Compound & Symmetry & System & Method & Remark & Result \\
\hline
amorphous gallium zinc oxide with an atomic Ga:Zn ratio of 2:1 & - & Ga atom (bonded to 4 O; 3.80 Å from the defect) at interstitial H (charge -1; as H on metal; nearest metals Zn at 1.6 Å, Ga at 1.9 Å, Ga at 2.9 Å, Ga at 2.9 Å and Ga at 3.0 Å) & DFT (r2SCAN) & not checked against measurements; a learned potential made the glass; usually not the lowest form at this charge; without the cell's charged background, about 0.2 eV higher per unit of positive charge; with the core hole its sign may differ & initial-state ΔBE(Ga 1s) vs. the Ga mean in the defect-free film -0.16 eV; initial-state Ga 1s core-level shift (CLS) from the same atom's binding energy in the pristine structure -0.29 eV \\
gas-phase dissociative electron attachment e⁻ + SeCl(OtBu) → SeCl + OtBu⁻ & - & - & B2GP-PLYP-D3(BJ)//ωB97X-D3(BJ) & not checked against measurements & thermochemical threshold at 0 K 0.62 eV \\
HfSi(s) formation via HfCl4(g) + 3/2 Si2H6(g) → HfSi(s) + 2 SiCl2(g) + 9/2 H2(g) & - & - & optB88-vdW//rev-vdW-DF2 & this method missed its lab check, putting depositions too far uphill & ΔE_el for the reaction 3.49 eV; free energy of reaction, ΔG_r, at 200 °C and a partial pressure of 1 bar for each gas 1.05 eV; free energy of reaction, ΔG_r, at 300 °C and a partial pressure of 1 bar for each gas 0.59 eV; free energy of reaction, ΔG_r, at 400 °C and a partial pressure of 1 bar for each gas 0.13 eV \\
Si–Si bond cleavage in the silicon cluster model SiH2(OH)-SiH3 by HF2⁻ in the presence of NH4⁺ in aqueous solution & - & 3 extra explicit H2O, [preassociated etchant] = 1 M, associative mechanism & DLPNO-CCSD(T)/CBS//B3LYP-D4 plus ωB97M-V/SMD solvation & this method missed its lab check & G(product complex) − G(separated reactants) at 25 °C -108.5 kJ/mol \\
AlN & - & defect pair of Ga replacing Al and Li replacing Al, charge 0, spin 1, about Cs symmetry, nucleus: Al with 4 N at 1.87 to 1.92 Å, 1.92 Å from the atom with the most spin & r²SCAN on HSE06 geometries & the isotropic part lacks core polarization & isotropic hyperfine parameter a for ²⁷Al -11.6 MHz; b(²⁷Al) = (A_∥ − A_iso)/2 0.52 MHz \\
product complex of the gas-phase protolysis Rh(C2H4)2(acac) + N2H4 → Rh(NH2NH)(C2H4)2 + Hacac & - & singlet; Hacac: acetylacetone (enol), acac: acetylacetonate & r²SCAN-D4//ωB97X-D3(BJ) & not checked against measurements & enthalpy change from the free reactants at 298 K 44.9 kJ/mol \\
amorphous mixed oxide of indium, gallium and zinc in the atomic proportions 1:3:6 & - & O atom (bonded to 1 Ga and 2 Zn; 2.82 Å from the defect) at an O vacancy (charge +2; the missing O was bonded to 2 Ga and 1 Zn; nearest metals Ga at 2.0 Å, Zn at 2.5 Å, Zn at 3.1 Å, Ga at 3.2 Å and Zn at 3.4 Å) & DFT (r2SCAN) & such values missed their lab check; a learned potential made the glass; includes a lasting rearrangement of the glass & C_Q(¹⁷O) 5.28 MHz; EFG asymmetry parameter η 0.51 \\
the gas-phase protolysis SiBr2Cl2 + HCl → SiBrCl3 + HBr & - & - & transition-state theory with Eckart tunneling on CCSD(T)//ωB97X-D3(BJ) & the same calculation in ωB97M-V missed its lab check on rates; its basis overbinds saddles with such heavy atoms, so the barrier is probably too low & log₁₀ of the rate coefficient in cm³ molecule⁻¹ s⁻¹ at 100 °C in the high-pressure limit -37.8; log₁₀ of the rate coefficient in cm³ molecule⁻¹ s⁻¹ at 200 °C in the high-pressure limit -32.5; log₁₀ of the rate coefficient in cm³ molecule⁻¹ s⁻¹ at 300 °C in the high-pressure limit -29.1; log₁₀ of the rate coefficient in cm³ molecule⁻¹ s⁻¹ at 400 °C in the high-pressure limit -26.7 \\
the aqueous cleavage of the Si-N bond of Si(CH3)2(NH2)-NHSiH3 (a cluster model of SiCN) by HF2⁻ with NH4⁺ & - & 3 further explicit waters, etchant at 1 mol/L, its parts already together, associative path & r²SCAN-D4/SMD//B3LYP-D4 & this method missed its lab check; probably overstates the barrier, as another protonated group would leave first; ωB97M-V's Si-N barriers are far below those from measured etch rates & ΔG‡(25 °C, largest rise from reactants or any earlier minimum) 34.7 kJ/mol; log10 k (Eyring, per bond, k in s⁻¹, 25 °C, 1 M preassociated etchant) 6.7 \\
amorphous MgSiO3 & - & one Ar atom, at one cell's lowest site, centred 2.27 Å from the nearest atom of the undisturbed glass, closest contact Ar to O 2.66 Å & PBE0-D3(BJ) on r²SCAN+rVV10 geometries & not checked against measurements; a learned potential made the glass & gas insertion energy E_ins (w.r.t. the free gas, negative for binding) 0.74 eV \\
GaN(10-10) with all outermost Ga and N atoms singly capped by F and H respectively & - & etch step *GaF + HF(g) → *GaF-F + H (on 1 N) (HF splitting its H-F bond), 0.99 nm² supercell & r²SCAN+rVV10 & - & zero-point vibrational energy (ZPVE) correction to the pre-reaction adsorption energy 0.08 eV; zero-point vibrational energy (ZPVE) contribution to the reaction energy from isolated reactants to product 0.11 eV \\
sapphire (Al2O3) & - & defect pair of Mg replacing Al and Zn replacing Al, charge -1, spin 1/2, about C1 symmetry, nucleus: O with 3 Al at 1.83 to 1.94 Å and 1 Zn at 1.92 Å, 3.92 Å from the atom with the most spin & DD-PBE0 on HSE06 geometries & HSE06, which gave the structure, may spread the hole too far & a_iso(¹⁷O) -13.5 MHz; anisotropic part b of the ¹⁷O hyperfine interaction (A∥ = a_iso + 2b) -8.41 MHz; C_Q(¹⁷O) 2.39 MHz; Voronoi spin population of the atom 0.046 electrons \\
pristine TiN(100) & - & ordered monolayer of the phosphonic acid C6H6F9O3P (R-PO(OH)2 → RPO3H* + ½ H2, R = 1H,1H,2H,2H-perfluorohexyl), 2-molecule cell, 3.74 molecules/nm² & rev-vdW-DF2 & this kind of calculation missed its lab check & molecular layer thickness, taken as the vertical distance from the uncoated surface's top atom to the layer's top atom, H not counted 11.1 Å \\
amorphous InGaZnO4 & - & O atom (bonded to 2 Ga and 1 Zn; 3.98 Å from the defect) at an O vacancy holding one H (charge -1; as H on metal; the missing O was bonded to 2 In and 2 Zn; nearest metals Zn at 1.8 Å, Zn at 2.0 Å, In at 2.1 Å, In at 2.6 Å and Zn at 3.8 Å) & HSE06 on r²SCAN geometries & such values missed their lab check; a learned potential made the glass; it may ionize in a larger cell; metals trap two of the electrons, and in HSE06 such forms are almost never as stable as charge +1 & C_Q(¹⁷O) 5.55 MHz \\
amorphous indium gallium oxide with an atomic In:Ga ratio of 3:1 & - & O atom (bonded to 3 In and 1 Ga; 2.92 Å from the defect) at an O vacancy (charge 0; the missing O was bonded to 4 In; nearest metals In at 1.7 Å, In at 2.3 Å, In at 2.6 Å, In at 2.7 Å and Ga at 2.9 Å) & DFT (r2SCAN) & such values missed their lab check; a learned potential made the glass; it may ionize in a larger cell & C_Q(¹⁷O) 2.70 MHz; EFG asymmetry parameter η 0.77 \\
Ge & - & In-vacancy complex, at the measured lattice, charge -2, spin 1/2, about C2h symmetry, nucleus: Ge with 4 Ge at 2.45 to 2.49 Å, 4.61 Å from the atom with the most spin, mean of 2 alike & hybrid DFT (HSE06) & probably depends on the cell's size; sensitive to the k-mesh; the isotropic part lacks core polarization & germanium-73 hyperfine tensor eigenvalue closest to zero 2.10 MHz; ⁷³Ge hyperfine principal value A_2 (ordered by magnitude) 2.24 MHz; largest-magnitude principal value of the ⁷³Ge hyperfine tensor 2.70 MHz \\
O_i near the Al2O3/GaN(0001) interface & - & 2.2 Å into the GaN from interface 1, the Ga face, (0001), of GaN against Al2O3, bonded to 4 Ga at charge +2, bonded to 3 Ga at charge -2 & hybrid DFT (HSE06) & one site in one model; includes a wider rearrangement of the stack; the defect moves or rebonds away from this site; its depth differs with its charge; this method missed its lab check & ε(+2/+1) − E_VBM, GaN 0.97 eV; trap depth below the GaN conduction band edge, +2/+1 transition 2.24 eV; (+2/+1) charge transition level above the VBM of amorphous Al2O3 1.37 eV; conduction band minimum of amorphous Al2O3 minus the (+2/+1) charge transition level 4.07 eV; ε(+1/0) − E_VBM, GaN 1.88 eV; trap depth below the GaN conduction band edge, +1/0 transition 1.33 eV \\
the reactant complex of the gas-phase protolysis Ta(CH3O)3(NH2)2 + NH3 → Ta(CH3O)2(NH2)3 + CH3OH & - & singlet & ωB97X-D3(BJ) & - & hydrogen–oxygen distance for the bond that the reaction forms 2.51 Å; MBO(H–O) for the bond formed during the reaction 0.00 \\
amorphous In-Zn oxide (In:Zn = 5:1) & - & O atom (bonded to 3 In and 1 Zn; 3.41 Å from the defect) at an O vacancy (charge 0; the missing O was bonded to 3 In; nearest metals In at 1.5 Å, In at 1.9 Å, In at 2.7 Å, In at 2.8 Å and Zn at 2.9 Å) & HSE06 on r²SCAN geometries & such values missed their lab check; a learned potential made the glass & C_Q(¹⁷O) 2.39 MHz \\
TiSi2 & Cmcm & bound Cl–vacancy pair, with the vacancy on the Ti site,, Cl uptake from HCl with H2 evolution, at a site bordered by 8 Si, counting the cost of creating the vacancy by moving one Ti to its elemental phase & PBEsol on rescaled r²SCAN geometries & not checked against measurements & solution energy without ZPE correction 6.41 eV; dissolution energy with r2SCAN zero-point correction 6.40 eV \\
third transition state in the aqueous cleavage of the B-O bond of B(OH)2-OSi(OH)3 (a cluster model of borosilicate glass) by H3PO4 & - & 4 further explicit waters, etchant at 1 mol/L, associative path; at this point: B-O breaks & ωB97M-V/SMD//B3LYP-D4 & - & Wiberg bond index of the B–O bond to the leaving group 0.27; central B atomic charge (IAO) 0.93 e; net atomic charge of the leaving O from IAO population analysis -0.84 e \\
gaseous SiO(OH)2 & - & name: dihydroxooxosilicon & G0W0@ωB97X-D3(BJ)//ωB97X-D3(BJ) & - & vertical ionization energy from occupied level 1 (counted from the HOMO, degenerate levels as one) 11.2 eV; vertical ionization energy from occupied level 2 (counted from the HOMO, degenerate levels as one) 11.5 eV; vertical ionization energy from occupied level 3 (counted from the HOMO, degenerate levels as one) 12.8 eV; vertical ionization energy from occupied level 4 (counted from the HOMO, degenerate levels as one) 13.8 eV; vertical ionization energy from occupied level 5 (counted from the HOMO, degenerate levels as one) 15.0 eV; vertical ionization energy from occupied level 6 (counted from the HOMO, degenerate levels as one) 15.2 eV \\
short-circuited Mo(110)/ZrO2(001)/Mo(110) capacitor with a polar Pca2_1 film & - & 8 cation planes thick, bcc Mo strained to fit the film, abrupt single-domain model, polarization counted from cubic fluorite, with 1 O removed for each outermost cation at its top interface, at the top electrode & LDA on r²SCAN+rVV10 geometries & the same calculation in r2SCAN+rVV10 missed its lab check; a band edge may be pinned at the Fermi level; includes any change in the interface's bonding & change in electron barrier height on polarisation reversal (pointing away from the electrode minus towards it) 0.62 eV \\
the reaction N2H4* → 2 NH2* on Ir(111) precovered with 3.1 acac per nm² & - & 1.61 nm² cell, acac: acetylacetonate & r²SCAN+rVV10//rev-vdW-DF2 & the same calculation in rev-vdW-DF2 missed its lab check on clean surfaces' barriers; the layer rearranges into a higher form than its reference, and a lower one may exist; the layer has a lower arrangement that the search missed; the search may have missed a lower arrangement of the layer & E_a from the adsorbed reactant 0.61 eV \\